DFT results

Q: What does ωB97M-V/SMD//B3LYP-D4 give for the aqueous oxidation of the Ge-Ge bond of GeH3-GeH3 (a cluster model of germanium) by peracetic acid with HF (concerted oxidation pathway, 3 extra explicit waters, 1 mol L⁻¹ pre-associated etchant) (remark: this method missed its lab check; probably too high, as this functional overestimates saddles with a long O-O bond)?
A: The Gibbs energy of the transition state relative to the separated reactants (2 Ge-O bonds form, Ge-Ge breaks, O-O breaks and H transfer, 25 °C) is 160.0 kJ/mol.